Simulation summary

When half-Heusler BiNiSc is calculated with DFT-r2SCAN, the electrons per atom (filled shells, Sc 3d) is 1.9, the band centre from the valence band top (filled shells, Sc 3d) is -2.28 eV, the electrons per atom (filled shells, Ni 3d) is 9.0, the band centre from the valence band top (filled shells, Ni 3d) is -2.15 eV, the electrons per atom (filled shells, Bi 6s) is 1.7 and the band centre from the valence band top (filled shells, Bi 6s) is -11.78 eV.